Computed values

At the PET-MAD-S 1.6 (machine-learned potential) level, BaPb3 in R-3m, rhombohedral (+2.25% shear strain between [0001] and [11-20]) shows a strain energy of 0.793 meV/atom and a stress in shear of 0.324 GPa. At the PET-OMat-S+D3(BJ) (machine-learned potential) level, WMoSSe3 in P3m1, trigonal (-3% biaxial strain in the (0001) plane) shows a strain energy of 25.93 meV/atom and a direction-averaged in-plane stress σ_ip (positive for tension) of -7.536 GPa. According to LDA, MgTiS3 in P1, triclinic (+0.75% shear strain between [100] and [010]) has a strain energy of 0.107 meV/atom and a stress in shear of 0.242 GPa. According to MACE-MPA-0 (machine-learned potential), BiRuO3 in R3c (-1% biaxial strain in the (11-20) plane) has a strain energy of 0.905 meV/atom and a direction-averaged in-plane stress σ_ip (positive for tension) of -1.170 GPa. According to GFN1-xTB (tight binding), Ga3Al4PAs6 in Cm, monoclinic (-1% biaxial strain in the (100) plane) has a strain energy of 1.785 meV/atom and a direction-averaged in-plane stress σ_ip (positive for tension) of -1.287 GPa. According to MACE-MPA-0+D3(BJ) (machine-learned potential), W2S3Te in Imm2 (+1.6% biaxial strain in the (010) plane, other dimensions held) has a strain energy of 7.246 meV/atom and a direction-averaged in-plane stress σ_ip (positive for tension) of 3.565 GPa. At the PBEsol level, Ga6P4SbAs in Pm, monoclinic (-3.6% biaxial strain in the (001) plane, other dimensions held) shows a strain energy of 36.97 meV/atom and a direction-averaged in-plane stress σ_ip (positive for tension) of -7.977 GPa. According to PBEsol, Hf2Si3C5 in P3m1, trigonal (+3% biaxial strain in the (11-20) plane, other dimensions held) has a strain energy of 30.35 meV/atom and a direction-averaged in-plane stress σ_ip (positive for tension) of 12.36 GPa. According to EAM (force field), CoNi2Cu in P4mm, tetragonal (-1% biaxial strain in the (001) plane) has a strain energy of 1.413 meV/atom and a direction-averaged in-plane stress σ_ip (positive for tension) of -2.076 GPa. At the PBE level, a sheet of ordered GaTe0.5Se0.5 (+4.5% uniaxial strain along a shortest lattice vector, other dimensions held) shows a strain energy of 11.40 meV/atom and an in-plane uniaxial stress (+ tensile, − compressive) of 2.351 N/m. According to PET-MAD-S 1.6 (machine-learned potential), VNbCP in P-6m2, hexagonal (-2.4% biaxial strain in the (10-10) plane) has a strain energy of 20.68 meV/atom and a direction-averaged in-plane stress σ_ip (positive for tension) of -11.34 GPa. According to PBE+D3(BJ), InGa3Se3S in P3m1 (-0.8% biaxial strain in the (0001) plane) has a strain energy of 1.114 meV/atom and a direction-averaged in-plane stress σ_ip (positive for tension) of -0.840 GPa. According to GFN1-xTB (tight binding), ordered Si0.5Ge0.5 in P21/m, monoclinic (-2.4% biaxial strain in the (001) plane) has a strain energy of 12.74 meV/atom and a direction-averaged in-plane stress σ_ip (positive for tension) of -3.573 GPa. At the GFN1-xTB (tight binding) level, CoNi3GeSi3 in Pm, monoclinic (+2.4% biaxial strain in the (001) plane) (remark: doubtful: it relaxed to a cell whose proportions differ from the given one's by over 8%) shows a strain energy of 7.030 meV/atom and a direction-averaged in-plane stress σ_ip (positive for tension) of 3.542 GPa. At the PBE level, LaTiTaO6 in Pna21, orthorhombic (-1.5% biaxial strain in the (001) plane) shows a strain energy of 6.137 meV/atom and a direction-averaged in-plane stress σ_ip (positive for tension) of -4.865 GPa. According to PBE, Y3Sc2AlN6 in P3m1, trigonal (+2.4% uniaxial strain along [11-20], other dimensions held) has a strain energy of 6.984 meV/atom and a uniaxial stress (+ tensile, − compressive) of 7.301 GPa. According to MACE-MPA-0 (machine-learned potential), ScMn5Sn2C2 in I4/mmm, tetragonal (+1.5% biaxial strain in the (110) plane) has a strain energy of 3.681 meV/atom and a direction-averaged in-plane stress σ_ip (positive for tension) of 2.876 GPa. At the PET-OMAD-S+D3(BJ) (machine-learned potential) level, tsumoite (BiTe) (-1.2% biaxial strain in the (0001) plane) shows a strain energy of 1.070 meV/atom and a direction-averaged in-plane stress σ_ip (positive for tension) of -0.485 GPa. At the PBEsol level, a sheet of BiSBr (+1.5% biaxial strain in its plane) shows a strain energy of 2.924 meV/atom and an avg. in-plane σ_2D (tension > 0) of 0.916 N/m. According to rigid-ion Morse (force field), GeSiO4 in Cmmm (+2.4% uniaxial strain along [100]) has a strain energy of 5.099 meV/atom and a uniaxial stress (+ tensile, − compressive) of 7.476 GPa. According to PET-OMAD-S (machine-learned potential), ZrSi2O6 in C222, orthorhombic (-3% biaxial strain in the (100) plane) has a strain energy of 11.91 meV/atom and a direction-averaged in-plane stress σ_ip (positive for tension) of -3.727 GPa. At the PBEsol level, Mg3Al2O6 in R3m, rhombohedral (+0.8% biaxial strain in the (0001) plane) shows a strain energy of 1.320 meV/atom and a direction-averaged in-plane stress σ_ip (positive for tension) of 2.620 GPa. At the SevenNet-l3i5 (machine-learned potential) level, WNbVSi6 in P2, monoclinic (-1.6% uniaxial strain along [001]) shows a strain energy of 2.129 meV/atom and a uniaxial stress (+ tensile, − compressive) of -3.131 GPa. According to SevenNet-l3i5 (machine-learned potential), Ge2Sb2Te5 in Cm, monoclinic (-2% biaxial strain in the (001) plane) has a strain energy of 5.770 meV/atom and a direction-averaged in-plane stress σ_ip (positive for tension) of -1.468 GPa. At the PET-OMat-S (machine-learned potential) level, perovskite KNiF3 (-1.2% uniaxial strain along [110]) shows a strain energy of 0.595 meV/atom and a uniaxial stress (+ tensile, − compressive) of -1.187 GPa. At the PBE level, In4Al3P3As4 in R3m, rhombohedral (+1% biaxial strain in the (0001) plane) shows a strain energy of 2.070 meV/atom and a direction-averaged in-plane stress σ_ip (positive for tension) of 1.275 GPa. According to MACE-MPA-0+D3(BJ) (machine-learned potential), Zr3Si3N8 in R3, rhombohedral (-0.5% uniaxial strain along [0001]) has a strain energy of 0.198 meV/atom and a uniaxial stress (+ tensile, − compressive) of -1.120 GPa. According to SevenNet-l3i5 (machine-learned potential), InGa2Al3P6 in Cm, monoclinic (+1.6% uniaxial strain along [001], other dimensions held) has a strain energy of 1.864 meV/atom and a uniaxial stress (+ tensile, − compressive) of 1.719 GPa. At the MACE-MPA-0 (machine-learned potential) level, Zr2Ni2ZnGe in Amm2, orthorhombic (-1% uniaxial strain along [010]) shows a strain energy of 0.873 meV/atom and a uniaxial stress (+ tensile, − compressive) of -1.819 GPa. According to PET-MAD-S 1.6+D3(BJ) (machine-learned potential), LuAl3O6 in R3, rhombohedral (+1.6% uniaxial strain along [1-100], other dimensions held) has a strain energy of 2.941 meV/atom and a uniaxial stress (+ tensile, − compressive) of 6.182 GPa. At the SevenNet-0+D3(BJ) (machine-learned potential) level, NaYbS2 in R-3m, rhombohedral (+2% uniaxial strain along [0001], other dimensions held) shows a strain energy of 1.000 meV/atom and a uniaxial stress (+ tensile, − compressive) of 0.713 GPa. At the PET-OMAD-S (machine-learned potential) level, Hf2SnSiO8 in I-4m2, tetragonal (-2.4% uniaxial strain along [110]) shows a strain energy of 2.605 meV/atom and a uniaxial stress (+ tensile, − compressive) of -2.874 GPa.